According to DFT-HSE06, a (11-20)-oriented film of MgZnIn (roughly 9 Å in thickness, outermost In sites occupied by Tl) has a density of states within about 0.2 eV of the Fermi level of 0.304 states/eV per atom.
According to DFT-r2SCAN, Mg4SeTe3 [Amm2] has an elastic Debye temperature of 211.8 K.
According to DFT-r2SCAN, the point defect V_{Al} (q = 0) (site 2 of 2) in rhombohedral Ba2RuAlO6 [R-3m, No. 166] (40 atoms/cell) (remark: not the ground state) has a theoretical widest gap near the Fermi level of 0.272 eV and a theoretical gap between filled and empty levels of 0.000 eV.
At the TM level, a neutral Au vacancy (site 1 of 3) in Sr2Au4Ge3As [P-4m2] (30-atom cell) shows a density of states within about 0.4 eV of the Fermi level of 0.409 states/eV per atom.